{"compound": "polar Pca2_1 Hf0.5Zr0.5O2(001) slab between the Ti faces of two TiN(111) electrodes shorted together", "system": "8 cation planes thick, ordered alloy, rock-salt TiN strained to fit the film, abrupt single-domain model, polarization counted from cubic fluorite, with Y in place of all the outermost cations and 1/2 O removed for each outermost cation at its top interface, polarized toward the top interface, planes counted from the interface that the polarization points away from", "method": "r2SCAN+rVV10", "remark": "not checked against measurements", "mean cation Bader charge in cation plane 1 [e]": 2.19, "mean cation Bader charge in cation plane 2 [e]": 2.67, "mean cation Bader charge in cation plane 3 [e]": 2.67, "mean cation Bader charge in cation plane 4 [e]": 2.67, "mean cation Bader charge in cation plane 5 [e]": 2.67, "mean cation Bader charge in cation plane 6 [e]": 2.67}
{"compound": "short-circuited HfN(111)/Ga0.67Sc0.33N(0001)/HfN(111) capacitor with a wurtzite film and N-terminated electrodes", "system": "single-domain ordered alloy film of 8 cation planes, less abundant cation in zigzag chains, atomically sharp contacts to rock-salt HfN strained to the film, first plane at the interface P points away from", "method": "r2SCAN+rVV10", "remark": "not checked against measurements; an electrode reconstructed", "mean cation Bader charge in cation plane 1 [e]": 1.70, "mean cation Bader charge in cation plane 2 [e]": 1.71, "mean cation Bader charge in cation plane 3 [e]": 1.70, "mean cation Bader charge in cation plane 4 [e]": 1.70, "mean cation Bader charge in cation plane 5 [e]": 1.70, "mean cation Bader charge in cation plane 6 [e]": 1.70}
{"compound": "wurtzite Zn0.67Mg0.33O(0001) capacitor with Re(0001) electrodes under short-circuit boundary conditions", "system": "N = 8 cation planes, ordered zigzag-chain alloy, hcp Re electrodes strained to the film, single domain, planes counted starting at the tail-side interface of P", "method": "r2SCAN+rVV10", "remark": "not checked against measurements; an interface reacted", "mean cation Bader charge in cation plane 1 [e]": 1.04, "mean cation Bader charge in cation plane 2 [e]": 1.40, "mean cation Bader charge in cation plane 3 [e]": 1.41, "mean cation Bader charge in cation plane 4 [e]": 1.41, "mean cation Bader charge in cation plane 5 [e]": 1.41, "mean cation Bader charge in cation plane 6 [e]": 1.41}
{"compound": "(100) slab of the tetragonal P42/nmc polymorph of HfO2 between short-circuited Ru(0001) capacitor plates", "system": "8 cation planes thick, clamped to the polar phase's lattice, pseudocubic indices, fourfold axis in the plane along the polar phase's long axis, hcp Ru strained to fit the film, abrupt single-domain model, planes counted from an interface, mean of both sides", "method": "r2SCAN+rVV10", "remark": "not checked against measurements; the electrode is strained by up to 6.4%; the film's middle turned polar", "mean cation Bader charge in cation plane 1 [e]": 2.46, "mean cation Bader charge in cation plane 2 [e]": 2.65, "mean cation Bader charge in cation plane 3 [e]": 2.66, "mean cation Bader charge in cation plane 4 [e]": 2.66}
{"compound": "Pca2_1 Hf0.5Zr0.5O2(111) ferroelectric capacitor with Pt(111) electrodes under short-circuit boundary conditions", "system": "6 cation planes thick, ordered alloy, fcc Pt strained to fit the film, abrupt single-domain model, polarization counted from cubic fluorite, polarized from bottom to top, with one O vacancy just above cation plane 1 from the bottom (by its place in the cubic fluorite), on a site that is threefold in the bulk, one per 45 Å², neutral cell, planes counted from the interface that the polarization points away from", "method": "r2SCAN+rVV10", "remark": "not checked against measurements; an electrode reconstructed; the vacancy moved to another sort of site, and these values are for that one", "mean cation Bader charge in cation plane 1 [e]": 2.58, "mean cation Bader charge in cation plane 2 [e]": 2.67, "mean cation Bader charge in cation plane 3 [e]": 2.67, "mean cation Bader charge in cation plane 4 [e]": 2.67, "mean cation Bader charge in cation plane 5 [e]": 2.67, "mean cation Bader charge in cation plane 6 [e]": 2.58}
{"compound": "shorted PbTiO3 FeCAP (P4mm phase, (001) orientation) with NbO2-terminated SrNbO3(001) on both sides", "system": "17 cation planes thick, ending in PbO, cubic perovskite SrNbO3 strained to fit the film, started as one domain, polarity named as it started, planes counted from the interface that the polarization points away from", "method": "r2SCAN+rVV10", "remark": "not checked against measurements; the film split into two opposed domains, so its polarization and field are only means; the relaxation didn't fully converge", "mean cation Bader charge in cation plane 1 [e]": 1.41, "mean cation Bader charge in cation plane 2 [e]": 2.24, "mean cation Bader charge in cation plane 3 [e]": 1.42, "mean cation Bader charge in cation plane 4 [e]": 2.26, "mean cation Bader charge in cation plane 5 [e]": 1.42, "mean cation Bader charge in cation plane 6 [e]": 2.26}
{"compound": "(0001)-oriented wurtzite Zn0.67Mg0.33O between shorted (111)-oriented palladium electrodes", "system": "8 cation layers thick, ordered alloy with zigzag minority-cation chains, fcc Pd strained to match the film, abrupt interfaces, single domain, layers numbered from the interface the polarization points away from", "method": "r2SCAN+rVV10", "remark": "not checked against measurements", "mean cation Bader charge in cation plane 1 [e]": 1.41, "mean cation Bader charge in cation plane 2 [e]": 1.41, "mean cation Bader charge in cation plane 3 [e]": 1.41, "mean cation Bader charge in cation plane 4 [e]": 1.41, "mean cation Bader charge in cation plane 5 [e]": 1.41, "mean cation Bader charge in cation plane 6 [e]": 1.41}
{"compound": "ferroelectric o-phase (Pca21) ZrO2 (111) layer between two grounded Ru (0001) contacts", "system": "6 cation planes thick, hcp Ru strained to fit the film, abrupt single-domain model, polarization counted from cubic fluorite, with 1/2 H added for each outermost cation at its top interface, polarized toward the top interface, planes counted from the interface that the polarization points away from", "method": "r2SCAN+rVV10", "remark": "not checked against measurements", "mean cation Bader charge in cation plane 1 [e]": 2.58, "mean cation Bader charge in cation plane 2 [e]": 2.68, "mean cation Bader charge in cation plane 3 [e]": 2.68, "mean cation Bader charge in cation plane 4 [e]": 2.68, "mean cation Bader charge in cation plane 5 [e]": 2.68, "mean cation Bader charge in cation plane 6 [e]": 2.56}